DFT results

Formula & Space group & Case & Theory & Remark & Result \\
\hline
free pair of neutral technetium and rhenium atoms & - & lowest electronic state found, spin-unrestricted & scalar-relativistic r2SCAN & - & expectation value of the total spin-squared operator S² at r = 0.8 Å 2.53; expectation value of the total spin-squared operator S² at r = 0.9 Å 2.22; expectation value of the total spin-squared operator S² at r = 1 Å 2.16; expectation value of the total spin-squared operator S² at r = 1.1 Å 2.14; expectation value of the total spin-squared operator S² at r = 1.2 Å 2.01; expectation value of the total spin-squared operator S² at r = 1.3 Å 2.01 \\
wurtzite aluminum nitride & P6$_{3}$mc, hexagonal & beryllium–zirconium complex ($\mathrm{Be_{Al}}$–$\mathrm{Zr_{Al}}$), charge +1, spin 1/2, about C1 symmetry, nucleus: Al with 4 N at 1.87 to 1.89 Å, 1.88 Å from the atom with the most spin & r2SCAN on HSE06 geometries & the isotropic part lacks core polarization & isotropic hyperfine parameter a for ²⁷Al -27.9 MHz; axial part b of the aluminum-27 hyperfine interaction (A∥ = A$_{iso}$ + 2b) 0.87 MHz \\